First-principles data

| Compound | Space group | System | Theory | Remark | Substitutional energy [eV] |
|---|---|---|---|---|---|
| TiS | P63/mmc | Br substituting for S, 1 in 18 | optB88-vdW | doubtful: it includes the strain energy of another functional's geometry | 2.09 |